DFT results

Compound & System & Method & Height between the outermost atoms [Å] & Mean outward shift of the defect site's first shell of neighbours [Å] & Largest shift of a host atom [Å] \\
\hline
GeS & neutral vacant germanium site in a sheet, 32-atom cell & r²SCAN & 2.893 & -0.036 & 0.334 \\